GaMe2(OiPr) adsorbed on α-cristobalite SiO2(101) with 4.9 single silanols per nm² (coverage 0.61 per nm², intact) was studied in ωB97M-V//r²SCAN+rVV10 (remark: the same calculation in r2SCAN+rVV10 missed its lab check; counts from the monomer, though the vapour can be largely dimers), where its ΔE_ads (negative means binding) equals -1.41 eV.